interstitial O at the coincidence interface of NiAl(110) with N-terminated wurtzite AlN(000-1), most stable site, one solute atom per 0.93 nm², matched at 8:11 surface cells, rotated by 12.4°, AlN strained by 3.7% and -2.7%
functional: r2SCAN
remark: an idealized interface, with no sites tried inside the AlN
smallest O-Al spacing around the O solute: 1.79 Å
atoms-in-molecules (AIM) charge of the O solute atom: -1.79 e
Voronoi polyhedral volume of the O solute atom: 11.9 Å^3